a-InGaO (In:Ga = 1:2), O atom (bonded to 1 In and 2 Ga; 3.63 Å from the defect) at an O vacancy holding two H (charge +2; as one H on metal and a hydroxyl; the missing O was bonded to 3 Ga; nearest metals Ga at 2.0 Å, Ga at 2.1 Å, Ga at 2.3 Å, Ga at 2.8 Å and Ga at 3.1 Å)
functional: DFT-r2SCAN
remark: not checked against measurements; a learned potential made the glass; without the cell's charged background, about 0.2 eV higher per unit of positive charge; with the core hole its sign may differ
initial-state O 1s binding-energy shift (relative to its element's mean in the defect-free film): -0.26 eV
initial-state O 1s binding-energy shift (relative to the same atom without the defect): 0.06 eV

IrF6* → IrF5* + F* on Al/Ir-terminated IrAl(110) with 6.8 preadsorbed CH3 per nm², surface cell area 1.02 nm²
functional: r²SCAN+rVV10//rev-vdW-DF2
remark: the same calculation in rev-vdW-DF2 missed its lab check on clean surfaces' barriers; the saddle has no imaginary mode on a rigid slab; any barrier to entering the layer is left out
energy of the transition state relative to the gas-phase reactant: -4.24 eV

amorphous oxide with a metal composition of In:Ga:Zn = 2:1:2, In atom (bonded to 6 O at 2.14 to 2.21 Å), pristine, quenched model 6
functional: r²SCAN with semicore states
remark: such values missed their lab check, which had only other elements; a learned potential made the glass
quadrupole coupling C_Q of ¹¹⁵In: -111 MHz

N diffusion in fcc Ir along the Σ3 (112) symmetric tilt grain boundary with tilt axis [1-10]
functional: DFT-PBEsol
remark: the same calculation in r2SCAN missed its lab check
segregation energy from its most stable site in bulk Ir (negative if bound): -0.83 eV

cubic MgZn3Se4 (P-43m), C on the Mg site (C_{Mg}), atomically ordered alloy
functional: r²SCAN with HSE06 band edges
remark: a charge may not be stable
lowest stable charge: -2 e

H-capped Ge(111) (every first-layer Ge bearing a single H), ordered monolayer of the alkyne C8H6 (Ge-H* + R-C≡CH → Ge-CH=CHR*, R = phenyl)
functional: r²SCAN+rVV10 on rev-vdW-DF2 geometries
remark: not checked against measurements; a small difference, which magnifies errors
reaction energy per added molecule (on going from 3.61 to 4.81 per nm², negative if favourable): -2.3 eV

amorphous oxide with a metal composition of In:Ga:Zn = 3:1:1, In atom (bonded to 5 O; 3.88 Å from the defect) at an O vacancy (charge +2; the missing O was bonded to 1 In, 1 Ga and 1 Zn; nearest metals In at 2.1 Å, Ga at 2.1 Å, Zn at 2.4 Å, In at 3.2 Å and Ga at 3.3 Å)
functional: HSE06 on r²SCAN geometries
remark: such values missed their lab check, which had only other elements; a learned potential made the glass; the sign means little, as η is near 1
quadrupole coupling C_Q of ¹¹⁵In: -211 MHz

clean (-111)-oriented monoclinic ZrO2 surface, O atom (bonded to H and C, and to Zr of the surface; donating an H bond to O) of intact adsorbed CF3COOH, surface coverage 0.75 nm⁻²
functional: r²SCAN ΔSCF on r²SCAN+rVV10 geometries
remark: its lab check passed, but had no case like this; at best metastable, as a reacted form is lower; a bond of the surface opens
core-level O 1s binding energy (from the vacuum level of the adsorbate-free surface, calibrated to one measured line): 537.93 eV
core-level O 1s binding-energy shift (relative to the substrate's own line): 2.78 eV
initial-state part of the O 1s shift (relative to the substrate's own line): 1.50 eV
final-state (screening) part of the O 1s shift (relative to the substrate's own line): 1.28 eV

HBr adsorbed on α-cristobalite SiO2(101) with 4.9 Cl per nm², coverage 0.61 per nm², intact
functional: r²SCAN+rVV10
deformation energy of the surface: 0.02 eV
deformation energy of the adsorbate: 0.00 eV
interaction energy of the deformed adsorbate and surface: -0.20 eV
nonlocal dispersion term of the adsorption energy: -0.14 eV
zero-point energy change on adsorption: 0.03 eV
highest harmonic wavenumber of the adsorbate: 2617 cm-1

Cu (Fm-3m), cleavage through a sheet of Mo on Cu sites in the (100) plane, 3.92 Mo per nm² or 1 per 4 primitive cells of the plane, neutral cell, cut between atomic planes 1.79 Å apart
functional: PBEsol on rescaled r²SCAN geometries
remark: not checked against measurements; may be of another magnetic state
change in the rigid work of separation per Mo atom (from the pure crystal's): 0.69 eV
peak traction (in rigid separation, estimated at r2SCAN's peak opening): 27.2 GPa
relative change in the peak traction (from the pure crystal's, estimated at r2SCAN's peak opening): 9.0 %

hydroxylated (0001) surface of wurtzite ZnO with 5.6 bridging OH groups per nm², adsorbed product of the step O-ZnEt* + N2O → O-Zn(OEt)* + N2 (earlier: ZnEt2 binds at O-H and loses Et as C2H6), surface coverage 0.92 nm⁻²
functional: r²SCAN on r²SCAN+rVV10 geometries
remark: the slab has an unscreened polarization field; the product may have lower forms
shift of the vacuum level by the adsorbate (relative to the adsorbate-free surface): 1.20 eV

amorphous In-Ga oxide (In:Ga = 1:5), O atom (bonded to 3 Ga; 2.80 Å from the defect) at an O vacancy (charge +2; the missing O was bonded to 1 In and 2 Ga; nearest metals Ga at 2.2 Å, In at 2.3 Å, Ga at 2.7 Å, Ga at 2.9 Å and Ga at 3.3 Å)
functional: LAK on r²SCAN geometries
remark: such values missed their lab check; a learned potential made the glass
quadrupole coupling C_Q of ¹⁷O: 4.47 MHz

amorphous Zn2SiO4, reaction Si-O + NH3 → Si-NH2 + H-O of one molecule with one Si-O bond, at the bond with the lowest transition state found
functional: PBE0-D3(BJ) on r²SCAN+rVV10 geometries
remark: barely checked against measurements; a learned potential made the glass; probably about 0.2 eV too low, to judge by coupled cluster on molecules; the search is unsure in glasses with a metal; includes the molecule's move from another atom, where it may react more easily
activation barrier (from the molecule's lowest state beside the bond): 1.08 eV

amorphous oxide with a metal composition of In:Ga:Zn = 3:2:1, Ga atom (bonded to 4 O; 3.04 Å from the defect) at an O vacancy holding one H (charge +1; as H on metal; the missing O was bonded to 1 In and 2 Ga; nearest metals Ga at 1.7 Å, Ga at 2.1 Å, In at 2.5 Å, Ga at 3.0 Å and Zn at 3.6 Å)
functional: HSE06 on r²SCAN geometries
remark: such values missed their lab check; a learned potential made the glass
quadrupole coupling C_Q of ⁷¹Ga: 9.9 MHz

near-interfacial C_i defect in the Al2O3-on-4H-SiC(0001) structure, depth 1.1 Å in a-Al2O3 from interface 1 with the Si face (0001) of 4H-SiC, bonding 1Al+2O (charge +2) and 3Al+1O (charge -2)
functional: DFT-HSE06
remark: one site in one model; includes a wider rearrangement of the stack; its depth differs with its charge; this method missed its lab check
effective correlation energy U (charge 0): 1.08 eV

SiH3 adsorbed on the (211) surface of rhodium precovered with 1.7 hfac per nm², 1.78 nm² cell, hfac: hexafluoroacetylacetonate
functional: r²SCAN+rVV10//rev-vdW-DF2
remark: the same calculation in rev-vdW-DF2 missed its lab check on clean surfaces; an adsorbed state may be short-lived; a bond is so stretched that an adsorbate may be little more than its pieces; the layer has a lower arrangement that the search missed; the search may have missed a lower arrangement of the layer; the slab's lower magnetic state isn't used; the clean surface's cell may differ in width
change in adsorption energy from the clean surface (positive if weaker): 0.10 eV

a free-standing (101) film of 8 cation layers cut from polar orthorhombic (Pca21) Hf0.5Zr0.5O2, polar axis c, Hf and Zr in alternate planes, with 1 NH3 taken up on each face per 37 Å² cell
functional: LDA on r²SCAN+rVV10 geometries
remark: not checked against measurements; includes the effect of the field from its faces' net charge; it may have no barrier to the lower form; only metastable
excess energy per surface area (mean of both faces, relative to the crystal and free NH3 at 0 K): 1.251 J/m²
energy relative to the bulk monoclinic (P21/c) phase and free NH3 at 0 K: 402.4 meV per cation

AlH(CH3) adsorbed on Al/Rh-terminated RhAl(110) precovered with 15.8 Rh per nm², 1.01 nm² cell
functional: r²SCAN+rVV10//rev-vdW-DF2
remark: the same calculation in rev-vdW-DF2 missed its lab check on clean surfaces; a bond is so stretched that an adsorbate may be little more than its pieces; a pose with a barely broken bond is lower; an adsorbed state may be short-lived
formation energy (against Al(s) and CH4(g)): -2.08 eV
change in adsorption energy from the clean surface (positive if weaker): -0.53 eV

N vacancy with added O near the interface of SiO2 on Si3N4 (model 2), 0.0 Å into the a-Si3N4 from interface 1
functional: DFT-r2SCAN
remark: one site in one model; the same calculation in HSE06 missed its lab check
transition level above valence band of amorphous Si3N4 (+1/0): 1.20 eV
transition level above valence band of amorphous Si3N4 (0/-1): 2.28 eV

Al self-diffusion along the coincidence interface of Al(111) with N-terminated TiN(111), commensurate 13:12 interface supercell, rotated 16.1°, TiN strained -1.7%/-1.7%
functional: DFT-PBEsol
remark: the same calculation in r2SCAN missed its lab check; an idealized interface; the clean interface may be only metastable
activation energy including any defect formation (along [-101]): 0.86 eV
activation energy including any defect formation (along [1-21]): 0.86 eV
activation energy in the easiest direction minus the bulk's: -0.53 eV

Ru(10-10) + 17.4 H/nm² (adsorbed on the bare surface), 0.92 nm² surface cell
functional: r²SCAN+rVV10
remark: r2SCAN+rVV10's magnetism here may be an artefact
number of broken back bonds in the cell: 0

short-circuited TiN(111)/HfO2(001)/TiN(111) capacitor with a polar Pca2_1 film and Ti-terminated electrodes, 8 cation planes thick, rock-salt TiN strained to fit the film, abrupt single-domain model, polarization counted from cubic fluorite, with 1/2 O removed and 1/2 F added for each outermost cation at its top interface, polarized away from the top interface
functional: PBEsol on r²SCAN+rVV10 geometries
remark: not checked against measurements
out-of-plane electric field in the film (negative if it opposes the polarization): -0.2 MV/cm

Sc-O bond-breaking reaction in aqueous etching of Sc silicate by the F⁻ ion (cluster model Sc(OH)2(H2O)-OSi(OH)3), extra explicit waters: 3, etchant: 1 M, path: new group binds to the metal first
functional: ωB97M-V/SMD//B3LYP-D4
remark: this method missed its lab check; the metal has fewer neighbors than in many solids, so may react far more easily than its film; the metal may hold too few waters; ωB97M-V's barriers on metals are below measured ones; forms with a further bridge, which can be much lower, were left out
Gibbs energy barrier at 25 °C (largest rise from the reactants or any minimum reached first): 46.6 kJ/mol
log10 of the Eyring rate per bond in s⁻¹ (25 °C, 1 mol/L of etchant): 4.6

amorphous In-Ga-Zn oxide (In:Ga:Zn = 2:3:1), Ga atom (bonded to 5 O; 3.34 Å from the defect) at interstitial H (charge -1; as a hydroxyl; nearest metals Zn at 2.2 Å, In at 2.4 Å, In at 2.6 Å, In at 2.8 Å and Ga at 3.3 Å)
functional: LAK on r²SCAN geometries
remark: such values missed their lab check; a learned potential made the glass; metals trap two of the electrons, and in HSE06 such forms are almost never as stable as charge +1
quadrupole coupling C_Q of ⁷¹Ga: -17.0 MHz